Simulation summary

Calculations on Br substituting for I (site 3 of 3) in NbOI3 (C2) (8.33% Br) with HSE yield a calculated largest energy gap near the Fermi level of 1.572 eV and a calculated energy gap between occupied and unoccupied states of 1.572 eV. Calculations on Zn2Pt7Sr3 (No. 12) with r2SCAN+rVV10 yield a density of states within about 0.4 eV of the Fermi energy of 0.430 states/eV per atom. With PBEsol+D3, we obtain for a two-dimensional crystal of digallium pentatelluride (Ga2Te5) (No. 36) (2 layers) (remark: doubtful) an electron affinity χ of 3.93 eV. With GGA-PBEsol, we obtain for ZrHf2Sc8 (No. 2) a density of states within about 0.4 eV of the Fermi energy of 1.503 states/eV per atom. With r²SCAN, we obtain for Cu substituting for Zn (next to 4 Se) in Hg4Zn2Se3Te3 (P3m1) (1 in 6) (remark: doubtful: the moment doesn't fit the electron count, so bands are partly filled on this k-mesh) a net spin magnetization integrated over the cell of 0.773 Bohr magnetons and a highest spin magnetic moment among all atomic sites of 0.205 Bohr magnetons. With HSE, we obtain for Ga substituting for Li in Li2BaMg2Si2 (R-3m) (1 in 14) a substitutional energy of 0.23 eV. With GGA-PBEsol, we obtain for a neutral Au-on-Ni antisite in NiAu2Zn (P4/mmm) (32-atom cell, from the pure elements) a defect formation energy of 0.04 eV. Calculations on scandium replacing copper in L10 CuAu (No. 123) (1 in 16) with vdW-DF3-opt1 (remark: doubtful: it includes the strain energy of another functional's geometry) yield a substitutional energy of -1.78 eV. Calculations on a neutral Ag vacancy in Ag2CdSnS2Se2 (C2) (32-atom cell) with r²SCAN yield a calculated largest energy gap near the Fermi level of 0.647 eV and a calculated energy gap between occupied and unoccupied states of 0.000 eV. With PET-OMat-S (machine-learned potential), we obtain for zinc replacing silver (site 3 of 3) in CuAg3 (No. 129) (1 in 24) a substitutional energy of -0.28 eV. Calculations on the (100) surface plane of In3Ag2 (No. 12) (9.0 Å film) with optB88-vdW yield a WF of 4.04 eV. With HSE, we obtain for a neutral missing zinc atom (next to 6 Ag, 2 Al and 4 Zn) in Al2Zn4Ag3 (No. 12) (36-atom cell, from the pure elements) (remark: doubtful: it includes the strain energy of another functional's geometry) a defect formation energy of 0.14 eV. With GGA-PBEsol, we obtain for the (001) surface plane of ordered Mg0.2Cd0.8O (No. 87) (9.2 Å film) a VBM depth below vacuum of 4.93 eV. Calculations on the (110) surface plane of Ti4HfC2N3 (No. 107) (8.6 Å film) with r²SCAN yield an average nearest-neighbor distance of 2.070 Å, a film thickness t from the outermost nuclear positions of 6.670 Å and a closest atom–atom distance of 1.947 Å. With N12, we obtain for Li substituting for Ga (site 1 of 3) in Sr2Pd3AuGa4 (P-4m2) (1 in 16) a density of states within about 0.4 eV of the Fermi energy of 0.495 states/eV per atom. Calculations on a neutral Si vacancy (9-fold site) in HfRh6Si4 (P-6m2) (33-atom cell, from the pure elements) with r²SCAN (remark: doubtful) yield a defect formation energy of 3.87 eV. With HISS+SOC, we obtain for a (11-20) slab of CdBaOS (about 8 Å thick (on the ordered crystal's own axes), with Ca for the outermost Ba) a calculated lowest direct bandgap of 3.817 eV. Calculations on cadmium replacing aluminum (site 2 of 2) in ordered Sc3In0.25Al0.75 (No. 123) (1 in 6) with GAM (remark: doubtful: it includes the strain energy of another functional's geometry) yield a substitutional energy of 0.64 eV. With BEEF-vdW, we obtain for antimony replacing selenium in InCu2SeS2 (No. 9) (1 in 6) a density of states within about 0.4 eV of the Fermi energy of 0.450 states/eV per atom. With HSE, we obtain for SnCd2Se4 (No. 42) a calculated band-gap energy of 2.05 eV. Calculations on the (100) surface plane of tetragonal yttrium oxychloride (No. 129) (5.8 Å film) with LDA yield a VBM depth below vacuum of 6.27 eV. With r2SCAN+D3(BJ), we obtain for a two-dimensional crystal of ZnSnSe2 (No. 186) (3 layers) a cleavage energy of 0.38 J/m². Calculations on uranium nitride chloride (UNCl) (No. 129) with PBEsol+U+SOC yield a highest spin magnetic moment among all atomic sites of 1.408 Bohr magnetons and a magnitude of the largest atomic orbital magnetic moment of 1.319 Bohr magnetons. Calculations on a neutral missing germanium atom (next to 2 Ge, 3 Sc and 4 Y) in ScYGe2 (No. 26) (32-atom cell, from the pure elements) with HSE (remark: doubtful: it includes the strain energy of another functional's geometry) yield a defect formation energy of 2.31 eV.